{"compound": "one Pb atom on defect-free freestanding single-layer 1T-PtSe2", "system": "as adsorbed, periodic sheet model with 48 atoms", "method": "HSE06+rVV10 on r²SCAN+rVV10 geometries", "HOMO level, with the atom-side vacuum level as zero [eV]": -4.74, "ε_LUMO relative to E_vac on the atom's side [eV]": -4.04}
{"compound": "N-for-O substitution in amorphous Ga-Zn oxide with 5 Ga to every 1 Zn", "system": "at an O site with original Ga–O bonds of 1.90 and 1.92 Å and Zn–O bonds of 2.01 and 2.12 Å", "method": "HSE06", "remark": "a learned potential made the glass; not checked against measurements, and a related check on crystals missed; the RPA puts such levels lower in energy; one site in one model", "(+/-) charge transition level below the CBM [eV]": 1.55}
{"compound": "the gas-phase dissociation SnMe3(NC4H8) → SnMe3 + NC4H8", "system": "ligand: pyrrolidino", "method": "r²SCAN-D4//ωB97X-D3(BJ)", "remark": "not checked against measurements", "D_0 [eV]": 2.38}
{"compound": "polar orthorhombic ZrO2 (space group 29) with cation-site Mg at 3.12% and compensating O vacancies on 1.56% of the O sublattice", "system": "(001)-oriented film at -2% epitaxial strain, biaxial, one Zr31MgO63 special quasirandom structure, uniform switching through the Pbcm phase, oxygen ions passing through the cation planes", "method": "PBEsol", "remark": "not checked against measurements", "energy barrier for polarization reversal [meV per formula unit]": 123.4, "relative energy of the reversed state (initial state = 0, dopants not redistributed) [meV per formula unit]": -0.1, "Ps along c (ΔP/2) [μC/cm2]": 64.2}
{"compound": "c-In2O3", "system": "O_i, net magnetization 0 μB (q = +2), 1 μB (q = +1), metastable geometry for q = +2", "method": "HSE06", "remark": "one vibration describes it poorly; such values missed their lab check", "ħΩ (charge +2, +2/+1 configuration coordinate) [meV]": 55, "ħΩ (charge +1, +2/+1 configuration coordinate) [meV]": 35}
{"compound": "zinc-blende BP", "system": "In_B, neutral defects at 1e20 cm⁻³", "method": "HSE06 (partly with r²SCAN force constants) + T-matrix and Boltzmann transport", "remark": "the same calculation in r2SCAN missed its lab check; from a small supercell, whose images affect the defect strongly", "κL (300 K, boundary MFP 20 nm) [W/(m·K)]": 26.8, "κL (300 K, boundary MFP 100 nm) [W/(m·K)]": 58.4, "κL (300 K, boundary MFP 1000 nm) [W/(m·K)]": 92.2}
{"compound": "diamond cubic Si", "space_group": "Fd-3m, cubic", "system": "In_Si-V_Si pair, lowest-energy structure taken separately for each charge", "method": "HSE06", "hydrostatic strain-induced shift in formation energy for charge state q = 0 at ΔV/V = -1.5% [meV]": -118, "hydrostatic strain-induced shift in formation energy for charge state q = 0 at ΔV/V = +1.5% [meV]": 102, "formation energy relative to the unstrained crystal at -2% biaxial strain in the (001) plane, most stable orientation, defect charge 0 [meV]": -304, "formation energy relative to the unstrained crystal at +2% biaxial strain in the (001) plane, most stable orientation, defect charge 0 [meV]": 98, "formation enthalpy change of the defect in charge state 0 with uniaxial loading along [110] to -1% strain, preferred orientation [meV]": -117, "formation enthalpy change of the defect in charge state 0 with uniaxial loading along [110] to +1% strain, preferred orientation [meV]": -46}
{"compound": "otherwise H-terminated GaN(0001)", "system": "reaction NH3(g) + CH3* → NH2* + CH4(g) (exchange with a surface group; the molecule's H atom bonds to the surface group's C atom, and the rest of the molecule stays on the surface) at a surface B atom next to Ga, fractional H surface coverage 0.75, Ga-H at a neighbouring site, slab supercell with 1.05 nm² surface area per side", "method": "ωB97M-V//r²SCAN+rVV10", "remark": "not checked against measurements", "adsorption energy of the reactant before it reacts (negative values mean binding) [eV]": -1.95, "energy of reaction between isolated reactants and isolated products [eV]": -0.96, "ΔE_rxn from the separated reactants to the adsorbed products, prior to desorption [eV]": -1.19, "product desorption energy [eV]": 0.23}
{"compound": "gaseous Zn2(C8H18NO)2(Et)2 in the saturated vapor over solid Zn2(C8H18NO)2(Et)2 (C8H18NO has SMILES CC(CN(C)C)C(C)(C)[O-])", "system": "molecular crystal, space group P21/c, Z = 2 in the primitive cell", "method": "PBE0-D4//rev-vdW-DF2", "remark": "the same calculation in rev-vdW-DF2 missed its lab check on differences between like compounds; melting and decomposition are ignored; this method overstates metal-organics' vapor pressures, on average over tenfold", "molar fraction at a saturation vapour pressure of 1 Torr": 1}
{"compound": "gas-phase reaction Ti(C5Me5)Et3 → Ti(C5Me5)HEt2 + C2H4", "method": "transition-state theory on r²SCAN-D4//PBE0-D3(BJ)", "remark": "not checked against measurements", "log10 of the first-order rate coefficient at the high-pressure limit, in s⁻¹, at 200 °C": -2.6, "log10 of the first-order rate coefficient at the high-pressure limit, in s⁻¹, at 300 °C": 0.1, "log10 of the first-order rate coefficient at the high-pressure limit, in s⁻¹, at 400 °C": 2.0}
{"compound": "gaseous Co(tmeda)", "system": "name: (tetramethylethylenediamine)cobalt", "method": "r²SCAN-D4//ωB97X-D3(BJ)", "remark": "not checked against measurements; a ground state's spin is unsure", "adiabatic ionisation energy [eV]": 4.59, "adiabatic EA (anion relaxes to weakly associated fragments) [eV]": 0.03}
{"compound": "Mo(110) bearing 8.0 terrace F per nm²", "system": "etch step *MoF3 + *F → MoF4(g) (the Mo is an adatom, and takes F from the terrace), simulation cell with a 1.12 nm² cross-section parallel to the surface", "method": "transition-state theory on rev-vdW-DF2//r²SCAN+rVV10", "remark": "not checked against measurements; the products lie above the transition state", "base-10 logarithm of the rate constant over the barrier, in s⁻¹, at 25 °C": 6.8, "base-10 logarithm of the rate constant over the barrier, in s⁻¹, at 250 °C": 9.3, "base-10 logarithm of the rate constant over the barrier, in s⁻¹, at 600 °C": 10.7}
{"compound": "P42/nmc-phase Hf0.5Zr0.5O2 whose cation sites are 6.25% La and whose anion sites are 3.12% F", "system": "σ = 0, single SQS configuration, Hf15Zr15La2O62F2", "method": "HSE06", "remark": "not checked against measurements; the tetragonal cell is distorted, and is tetragonal only on average", "average ion-clamped dielectric constant ε∞": 4.49}
{"compound": "amorphous 2:1:1 indium-gallium-zinc oxide", "system": "O atom (bonded to 1 In, 1 Ga and 1 Zn at 1.84 to 2.12 Å) (the higher in coupling of 2 such), non-defective cell, melt-quench realization 5", "method": "r2SCAN", "remark": "such values missed their lab check; a learned potential made the glass", "electric quadrupole coupling constant C_Q of the O-17 nucleus [MHz]": 5.68, "ηQ": 0.76}
{"compound": "the gas-phase reaction RuCpI(CO)2 → RuCp(CO)2 + I", "method": "PBE0-D3(BJ)", "remark": "not checked against measurements", "ΔH_diss(298 K) of the bond [kJ mol⁻¹]": 237.8, "ΔS(298 K, 1 bar) for the reaction [J/(mol K)]": 139}
{"compound": "bare Cu(111)", "system": "C atom (bonded to O and Co, and to Cu of the surface; one of 2 alike) of intact adsorbed CoCp(CO)2, coverage 1.14 per nm²", "method": "r²SCAN+rVV10", "C-O bond distance [Å]": 1.17, "C-Co bond distance [Å]": 1.81, "C–Cu(surf) bond length [Å]": 2.03, "Δz above the uppermost heavy atom of the adsorbate-free surface [Å]": 2.1}